First-principles data

Task: estimate the r²SCAN result for N2 Ni1 Ta1 (C2/m, No. 12).
Answer: ρ_calc 9.10 g/cm3, energy relative to competing phases 206 meV per atom, atomization energy per atom 6.19 eV/atom and density of states at the Fermi energy 0.03 per eV per atom

Q: What does r²SCAN give for cristobalite-type BPO4 (I-4, No. 82)?
A: The ρ_calc is 2.79 g/cm3, the energy relative to competing phases is -185 meV per atom and the atomization energy per atom is 5.97 eV/atom.
Experiment gives it a density of 2.807 g/cm³ (tetragonal, X-ray density, hydrothermally grown).

Task: estimate the GGA-PBEsol result for Li1 Nb3 (P4/mmm, No. 123).
Answer: ρ_calc 6.65 g/cm3, energy relative to competing phases 86 meV per atom and density of states at the Fermi energy 1.18 per eV per atom

Q: What does r²SCAN give for Ni2 O5 S1 (C2/m, No. 12)?
A: The ρ_calc is 3.98 g/cm3 and the atomization energy per atom is 4.59 eV/atom.

Task: estimate the r²SCAN result for Au1 In2 La3 (P-3m1, No. 164).
Answer: ρ_calc 7.86 g/cm3, energy relative to competing phases 84 meV per atom, atomization energy per atom 3.99 eV/atom and density of states at the Fermi energy 0.90 per eV per atom

Q: What does r²SCAN give for Ta3NbN4 (P-6m2)?
A: The ρ_calc is 13.30 g/cm3, the energy relative to competing phases is 20 meV per atom, the atomization energy per atom is 7.52 eV/atom and the density of states at the Fermi energy is 0.03 per eV per atom.

Task: estimate the r²SCAN+rVV10 result for Hg2 Se4 Sn1 (P212121, No. 19).
Answer: ρ_calc 6.95 g/cm3, energy relative to competing phases 44 meV per atom and atomization energy per atom 2.54 eV/atom
Experimentally, Hg2 Se4 Sn1 (thiogallate (defect chalcopyrite), I-4) has a density of 7.13 g/cm³ (calculated from lattice parameters, X-ray).

Q: What does r²SCAN give for Ca2 O16 Zr7 (P1, No. 1)?
A: The ρ_calc is 5.28 g/cm3 and the atomization energy per atom is 7.23 eV/atom.

Task: estimate the rev-vdW-DF2 result for Bi1 C4 F3 K1 O12 Rb3 S1 Sr3 (Pmm2, No. 25).
Answer: ρ_calc 3.78 g/cm3 and energy relative to competing phases 30 meV per atom

Q: What does GGA-PBEsol give for B6 Ba4 Be2 Cl2 I1 Na1 O18 Zr2 (P42nm, No. 102)?
A: The ρ_calc is 4.20 g/cm3.

Q: What does r²SCAN give for ordered CdTe0.5S0.5 (P-4m2, No. 115)?
A: The ρ_calc is 5.34 g/cm3, the energy relative to competing phases is 29 meV per atom and the atomization energy per atom is 2.50 eV/atom.

Task: estimate the r²SCAN result for In9 S10 (P-3m1, No. 164).
Answer: ρ_calc 4.58 g/cm3, energy relative to competing phases 23 meV per atom, atomization energy per atom 3.38 eV/atom and density of states at the Fermi energy 0.05 per eV per atom

Task: estimate the r²SCAN+U result for Fe1 Mn1 O2 (I-42d, No. 122).
Answer: ρ_calc 4.64 g/cm3 and energy relative to competing phases 58 meV per atom

Q: What does r²SCAN+U give for Bi1 Ni1 O3 (P-1, No. 2)?
A: The ρ_calc is 8.87 g/cm3 and the energy relative to competing phases is 26 meV per atom.

Task: estimate the r²SCAN+rVV10 result for Bi3 K2 Na6 Rb1 (P-3m1, No. 164).
Answer: ρ_calc 4.24 g/cm3, energy relative to competing phases 0 meV per atom and atomization energy per atom 1.95 eV/atom

Task: estimate the GGA-PBEsol result for Al1 Tb2 (P63/mmc, No. 194).
Answer: ρ_calc 7.49 g/cm3, energy relative to competing phases 21 meV per atom and density of states at the Fermi energy 1.30 per eV per atom

Q: What does LAK give for CaSiP2 (I-42d)?
A: The ρ_calc is 2.42 g/cm3 and the energy relative to competing phases is 25 meV per atom.

Task: estimate the r²SCAN result for Al4 Be24 Co4 Fe1 Ru1 Si2 (P3m1, No. 156).
Answer: ρ_calc 4.11 g/cm3, energy relative to competing phases 1 meV per atom and atomization energy per atom 4.33 eV/atom

Task: estimate the r²SCAN result for Au1 Cu2 Ta1 Te4 (P-42m, No. 111).
Answer: ρ_calc 7.56 g/cm3, energy relative to competing phases -7 meV per atom and atomization energy per atom 3.84 eV/atom

Q: What does r²SCAN+rVV10 give for Hf1 Pt1 S4 (R-3m, No. 166)?
A: The ρ_calc is 6.54 g/cm3, the energy relative to competing phases is 14 meV per atom and the atomization energy per atom is 5.30 eV/atom.

Q: What does r²SCAN+rVV10 give for Be1 Mg19 S1 Se19 (R3m, No. 160)?
A: The ρ_calc is 4.15 g/cm3, the energy relative to competing phases is 28 meV per atom and the atomization energy per atom is 3.75 eV/atom.

Task: estimate the r²SCAN result for F9 Li5 Mg2 O2 Sr2 (P4mm, No. 99).
Answer: ρ_calc 3.54 g/cm3, energy relative to competing phases 21 meV per atom and atomization energy per atom 4.86 eV/atom

Q: What does r²SCAN give for HfZr7O12S4 (P21)?
A: The ρ_calc is 6.25 g/cm3, the energy relative to competing phases is 36 meV per atom and the atomization energy per atom is 7.08 eV/atom.

Q: What does r²SCAN give for TlRh5S8 (C2/m)?
A: The ρ_calc is 6.19 g/cm3 and the atomization energy per atom is 4.36 eV/atom.